According to PBEsol, an Ag atom occupying a Cu lattice site (next to 8 Al, 1 Cu and 5 Ir) in Ir2Ni3Cu3Al8 (P4mm, no. 99) (1 out of 6) has a N(E) within ~0.4 eV of EF of 0.345 states/eV per atom.
At the BEEF-vdW level, Fe6Co6NiPd (Amm2) shows a N(E) within ~0.4 eV of EF of 0.872 states/eV per atom, a spin polarization around the Fermi energy of -61.21 % and a maximum local spin moment of 2.762 Bohr magnetons.